Calculated properties

rhombohedral Al₂PAs (R3m, no. 160), on the lattice of Ga2PAs; PBE+D3; effective mass of electrons 0.34 mₑ
tetragonal SrCaCu₂O₄ (P4/mmm, no. 123), -3% biaxial strain in the (110) plane; AM05; density of states within about 0.2 eV of the Fermi energy 0.183 states/eV per atom; E_strain 18.93 meV per atom; half-trace of the in-plane stress tensor (compression negative) -8.564 GPa
rock-salt NaF (Fm-3m); DFT-PBE; lattice constant a 4.696 angstrom; D_calc 2.692 g cm⁻³; average nearest-neighbor distance 2.348 angstrom; minimum distance from Na to its nearest neighbors 2.348 angstrom; distance from Na to its farthest first-shell neighbor 2.348 angstrom [lab value: a = 4.62 Å (298 K, x-ray diffraction), density 2.79 g/cm³ (cubic, single crystal, 298 K)]
orthorhombic SnGeSi₄ (Imm2, no. 44), +1% biaxial strain in the (001) plane; PET-MAD-S 1.6 (machine-learned potential); volume per atom 23.1 Å³ per atom
tetragonal Ba₂TiSnO₆ (P4/mmm, no. 123), -2.4% biaxial strain in the (100) plane, other dimensions held; PET-MAD-S 1.6 (machine-learned potential); E_strain 20.74 meV per atom; half-trace of the in-plane stress tensor (compression negative) -10.98 GPa
orthorhombic TaNbMo₂Al₁₂ (Pmmm, no. 47), -3.6% uniaxial strain along [100], other dimensions held; DFT (r2SCAN); average nearest-neighbor distance 2.636 angstrom; minimum distance from Mo to its nearest neighbors 2.581 angstrom; distance from Mo to its farthest first-shell neighbor 2.878 angstrom
orthorhombic AlBN₂ (Pmc2₁, no. 26), +1% uniaxial strain along [100]; DFT (LDA); E_strain 1.169 meV per atom; uniaxial stress (tension positive) 4.734 GPa
orthorhombic Cu₂InGaO₄ (Imm2, no. 44); SevenNet-0 (machine-learned potential); lowest ω_opt(Γ) (< 0 if imaginary) 32.53 cm⁻¹
tetragonal HgCdSeTe (I4̄m2, no. 119); DFT (r2SCAN); heat of formation -0.42 eV per atom
GaSe, sheet, +0.8% biaxial strain in its plane; DFT-PBE; ionization energy 5.74 eV
hexagonal WMoSe₄ (P6̄m2, no. 187), +1.6% biaxial strain in the (0001) plane, other dimensions held; PBE+D3(BJ) (remark: without LO-TO splitting); highest phonon wavenumber at q = 0 (without LO–TO splitting) 344 cm⁻¹
monoclinic GeSi₂ (C2/m, no. 12), +3% uniaxial strain along [100], other dimensions held; GFN1-xTB (tight binding); E_strain 8.226 meV per atom; uniaxial stress (tension positive) 3.704 GPa
tetragonal LuNaSSe (I4₁md, no. 109); PBE+rVV10L; effective mass of electrons 0.37 mₑ
orthorhombic SnGe (Imm2, no. 44), +1% biaxial strain in the (010) plane; DFT (r2SCAN); distance from Ge to its farthest first-shell neighbor 2.669 angstrom; (010) out-of-plane strain -0.656 %
HfVO4 (Cmmm), on the lattice of TiVO4; DFT-PBE; net magnetization 0.17 μ_B/atom
tetragonal HfZrGeTiO₈ (I4̄, no. 82); DFT-PBEsol; bulk modulus B 220 GPa